ZrEuSi3O9 (space group P-6c2, hexagonal) by DFT-r2SCAN -> net magnetization 0.50 μ_B/atom
Ag2EuSrSb2 (space group P-3m1, trigonal) by r2SCAN+rVV10 -> net magnetization 0.00 μ_B/atom
AlRuNiV (space group F-43m, cubic) by DFT-r2SCAN -> net magnetization 0.50 μ_B/atom
Pa2CoS6 (space group P21/c, monoclinic) by DFT-r2SCAN -> net magnetization 0.11 μ_B/atom
CaYZnIn (space group P4mm) by DFT-r2SCAN -> net magnetization 0.05 μ_B/atom
Al3Cr4Nb2C3 (space group C2/c, monoclinic) by DFT-r2SCAN -> net magnetization 0.00 μ_B/atom
RuSc2Y (space group Cmcm, orthorhombic) by DFT-r2SCAN -> net magnetization 0.14 μ_B/atom
BiTi5 (space group Cmmm, orthorhombic) by DFT-r2SCAN -> net magnetization 0.00 μ_B/atom
V4MnO12 (space group P1, triclinic) by r2SCAN+U -> net magnetization 0.00 μ_B/atom
FeZrSi2 (space group Cmce, orthorhombic) by DFT-r2SCAN -> net magnetization 0.01 μ_B/atom
TiMnFr2S4 (space group Fddd, orthorhombic) by r2SCAN+rVV10 -> net magnetization 0.00 μ_B/atom
Cu2V (space group P6/mmm, hexagonal) by DFT-r2SCAN -> net magnetization 0.00 μ_B/atom
KEuPdO3 (space group C2/m) by DFT-r2SCAN -> net magnetization 1.00 μ_B/atom
HfTi6Nb (space group Amm2) by DFT-r2SCAN -> net magnetization 0.00 μ_B/atom
Mo5Ta6Ti (space group Cmmm, orthorhombic) by DFT-r2SCAN -> net magnetization 0.06 μ_B/atom
Zn2HgLiF8 (space group Cmmm, orthorhombic) by DFT-r2SCAN -> net magnetization 0.00 μ_B/atom